Ge14Se72S14 glass by r²SCAN (remark: a learned potential made the glass) → ε(0) 7.35
amorphous Si36Sb10Se40S14 by r²SCAN (remark: a learned potential made the glass) → ε(0) 8.25
83SiO2·17B2O3 glass by r²SCAN (remark: a learned potential made the glass) → ε(0) 3.66
amorphous Si87Ca13 oxynitride with 66% N by r²SCAN (remark: a learned potential made the glass) → ε(0) 7.76